Calculated properties

- hydroxylated α-cristobalite SiO2(101) (single silanols, 4.9 OH/nm²), adsorbed product of the step O-Hf(NEtMe)3* + H2O2 → O-Hf(NEtMe)2(OOH)* + HNEtMe (earlier: Hf(NEtMe)4 binds at O-H and loses NEtMe as HNEtMe), coverage 0.61 per nm²: r²SCAN on r²SCAN+rVV10 geometries (remark: the product may have lower forms) shift of the vacuum level by the adsorbate (relative to the adsorbate-free surface) -0.17 eV